With r²SCAN, we obtain for Hf3ZnIn2 (#123) an unscreened Drude plasma frequency ħω_p of 4.00 eV, a minimum unscreened plasma energy over polarizations of 2.20 eV, a lowest plasmon frequency of 14.06 eV, a solar absorptance α_s (opaque) of 45 %, a luminous transmittance of a 10 nm thick film of 29 % and a spectral width of the indefinite-permittivity range of 0.00 eV.

Calculations on YAu5 (#8) with r²SCAN yield an unscreened Drude plasma frequency ħω_p of 3.71 eV, a minimum unscreened plasma energy over polarizations of 3.58 eV, a −ε′/ε″ (633 nm) of 0.07, a solar absorptance α_s (opaque) of 38 %, a luminous transmittance of a 10 nm thick film of 24 % and a spectral width of the indefinite-permittivity range of 0.00 eV.

With r²SCAN, we obtain for Ba3Zn2Ge4 (#12) an unscreened Drude plasma frequency ħω_p of 2.00 eV, a minimum unscreened plasma energy over polarizations of 1.05 eV, a lowest plasmon frequency of 11.07 eV, a solar absorptance α_s (opaque) of 57 %, a luminous transmittance of a 10 nm thick film of 29 % and a spectral width of the indefinite-permittivity range of 0.08 eV.

Calculations on Pd3Bi2 (#72) with r²SCAN yield an unscreened Drude plasma frequency ħω_p of 4.26 eV, a minimum unscreened plasma energy over polarizations of 3.88 eV, a lowest plasmon frequency of 13.65 eV, a −ε′/ε″ (633 nm) of 0.36, a solar absorptance α_s (opaque) of 35 % and a luminous transmittance of a 10 nm thick film of 23 %.